{"formula": "Si", "case": "Zn-vacancy pair (Zn_Si–Vac_Si), charge q = -2, electron spin 1, symmetry ≈ C_3v", "xc": "PBEsol on HSE06 geometries", "summed spin population Σρ(Si) [electrons]": 1.97, "summed spin population Σρ(Zn) [electrons]": 0.03}